First-principles data

CH₃NC(CH₃)NCH₂ on the (0001) surface of ruthenium | r2SCAN+rVV10//rev-vdW-DF2 (remark: the same calculation in rev-vdW-DF2 missed its lab check) | binding energy to the surface (negative if bound): -3.75 eV | formation energy referenced to gas-phase CH₄, NH₃ and H₂: 3.17 eV
CpH on Mo(321) | r2SCAN+rVV10//rev-vdW-DF2 (remark: the same calculation in rev-vdW-DF2 missed its lab check) | binding energy to the surface (negative if bound): -2.95 eV | formation energy relative to CH₄(g) and H₂(g): 3.82 eV